Crystal  System  Method  Remark  Result
interstitial O in amorphous InGaZnO4 of low density (5.53 g/cm³)  mean over sites  DD-PBE0  a learned potential made the glass; not checked against measurements; it may sooner change its charge at most sites; a lower hop is often missed  lowest single-hop barrier (charge 0, the O-O bond passes to another pair of O) 1.65 eV
molecule of O₂ occupying an interstice in an amorphous oxide of Ga and Zn in the atomic ratio 5:1  mean over sites next to voids  HSE06  a learned potential made the glass; not checked against measurements; it may sooner change its charge at most sites; a lower hop is often missed; one hop doesn't show how mobile it is  lowest E_m (single O₂ hop, q = 0) 1.85 eV
V_O in amorphous In-Sc-O (In:Sc = 5:1 at. ratio)  per-site values, averaged  HSE06  a learned potential made the glass; not checked against measurements  lowest single-hop barrier, charge +2, vacancy moving 0.62 eV
interstitial Cl in amorphous In-Ga-Zn oxide (In:Ga:Zn = 2:1:1)  mean over sites  r2SCAN  a learned potential made the glass; not checked against measurements; a lower hop is often missed; one hop doesn't show how mobile it is; the sites that gave a value needn't be typical  minimum single-hop activation energy for Cl migration, q = -1 1.59 eV
fluorine interstitial (F_i) in amorphous Ga₂O₃  per-site values, averaged  r2SCAN  a learned potential made the glass; not checked against measurements; a lower hop is often missed; one hop doesn't show how mobile it is  minimum single-hop activation energy for F migration, q = -1 1.01 eV
V_O in amorphous In-Ta-O (In:Ta = 5:1 at. ratio)  per-site values, averaged  r2SCAN  a learned potential made the glass; not checked against measurements  lowest single-hop barrier, charge +2, vacancy moving 0.60 eV
O-site Cl dopant in amorphous InGaZnO (In/Ga/Zn = 1/3/2)  per-site values, averaged  HSE06  a learned potential made the glass; not checked against measurements; a lower hop is often missed; one hop doesn't show how mobile it is  minimum single-hop activation energy for Cl migration, q = +1 1.41 eV
interstitial oxygen in amorphous indium gallium zinc oxide (In:Ga:Zn = 2:1:3)  per-site values, averaged  HISS  a learned potential made the glass; not checked against measurements; it may sooner change its charge at most sites; a lower hop is often missed  lowest single-hop barrier (charge 0, the O-O bond passes to another pair of O) 1.88 eV
oxygen interstitial (O_i) in amorphous In-Ga oxide with In:Ga = 1:2  mean over 3 sites with 2 In + 2 Ga around the defect's anion  HSE06  a learned potential made the glass; not checked against measurements; it may sooner change its charge at some sites; a lower hop is often missed  lowest single-hop barrier (charge -2, the spare oxide ion moves on) 1.15 eV
interstitial hydrogen in amorphous indium tin zinc oxide (In:Sn:Zn = 1:1:1)  per-site values, averaged  HSE06  a learned potential made the glass; not checked against measurements; in r2SCAN it would probably ionise first at some sites; a larger cell would probably lower r2SCAN's barrier at some sites  lowest saddle-point energy relative to the initial site for one H hop between metals, q = -1 1.00 eV
V_O in amorphous Ga-Sn-O (Ga:Sn = 1:1 at. ratio)  per-site values, averaged  r2SCAN  a learned potential made the glass; not checked against measurements  lowest single-hop barrier, charge +2, vacancy moving 0.69 eV
oxygen interstitial (O_i) in amorphous In-Ga oxide with In:Ga = 1:1  per-site values, averaged  r2SCAN  a learned potential made the glass; not checked against measurements; it may sooner change its charge at some sites; a lower hop is often missed  lowest single-hop barrier (charge -2, the spare oxide ion moves on) 0.85 eV
interstitial hydrogen in amorphous indium tin zinc oxide (In:Sn:Zn = 4:1:1)  per-site values, averaged  HISS  a learned potential made the glass; not checked against measurements; only 5 of 18 sites gave a value; in r2SCAN it would probably ionise first at some sites; a larger cell would probably lower r2SCAN's barrier at most sites  lowest E_b, metal-bound H → OH, single hop, charge -1 1.06 eV
V_O in amorphous In-Sn-O (In:Sn = 9:1 at. ratio)  average over 4 sites, each O site surrounded by 3 In + 1 Sn  HSE06  a learned potential made the glass; not checked against measurements  lowest single-hop barrier, charge +2, vacancy moving 0.72 eV
interstitial Cl in amorphous Ga-Zn oxide (Ga:Zn = 1:1)  mean over sites  HSE06  a learned potential made the glass; not checked against measurements; a lower hop is often missed; one hop doesn't show how mobile it is  minimum single-hop activation energy for Cl migration, q = -1 1.34 eV